{"compound": "Zn2PN3 (100) covered by cubic C (110)", "method": "r²SCAN+rVV10 with HSE06 band edges", "valence offset (film less substrate) [eV]": -0.369, "conduction offset (film less substrate) [eV]": 0.724}